At the HISS level, a Si dangling bond (backed by three N) near the interface of SiO2 on Si3N4 (model 2) (5.4 Å into the amorphous Si3N4 from interface 1) (remark: one site in one model; a metastable level in HSE06; the defect moves or rebonds away from this site; the same calculation in HSE06 missed its lab check) shows an ε(0/-1) − E$_{VBM}$, a-Si$_{3}$N$_{4}$ of 1.83 eV.